DFT results

At the DFT (PBEsol) level, Sr substituting for La (site 1 of 2) in cubic La2O3 (Ia-3) (1 in 16) (remark: doubtful) shows a total magnetic moment per cell of 0.351 μ_B and a largest local magnetic moment (spin contribution) of 0.027 μ_B.
At the HISS level, the (001) surface of Ni2Cu (I41/amd) (20.9 Å film) (remark: doubtful: it includes the strain energy of another functional's geometry) shows a surface energy σ of -1.73 J m-2.
According to DFT (PBEsol), hexagonal BaNi2Ge (P6_3/mmc, no. 194) has a lowest optical-branch frequency at the BZ center (negative for an imaginary mode) of 32.82 cm-1.
At the DFT-LDA level, tetragonal CuZn2Al (I4/mmm, no. 139) (remark: doubtful: it includes the strain energy of another functional's geometry) shows a formation energy from the elements of -0.03 eV atom⁻¹.